DFT results

r2SCAN run on N1 P2 V6 (C2/m, no. 12) finished: V_zz at the P nucleus = -1.95 ×10²¹ V/m², (V_xx − V_yy)/V_zz at the P site = 0.83, V_zz at the N nucleus = -0.50 ×10²¹ V/m², (V_xx − V_yy)/V_zz at the N site = 0.71, unsigned quadrupole coupling constant (QCC) of N = 0.246 MHz, highest nuclear quadrupole resonance frequency of nitrogen = 0.228 MHz